Calculated properties

compound, system, theory, remark, result
"As dangling bond, one As, one Ga and one In backbond, near the Al2O3/In0.5Ga0.5As(001) interface with As-terminated In0.5Ga0.5As", "1.4 Å into the In0.5Ga0.5As from interface 2, the lower As-terminated (001) face of In0.5Ga0.5As against Al2O3, total charge 0, reaction: among the atoms of As• + HCl, a step that breaks As-H and forms As-H", HISS, one path at one site in one model; a more direct path may be much lower; the dangling bond's spin starts on another atom; not checked against measurements, forward barrier 1.67 eV; reverse barrier 1.69 eV
interface model 2 of SiO2 on Si(001), "Si dangling bond (backed by three Si, a model of the Pb1 centre) near the interface, 1.1 Å into the Si from interface 2, total charge -1, reaction: Si-H + H in a bond of the channel → bare Si + H2", r²SCAN, one path at one site in one model; the bonds that change differ from those named; the same calculation in HSE06 missed its lab check, forward barrier 0.62 eV; reverse barrier 0.66 eV; reaction energy (final less initial state) -0.04 eV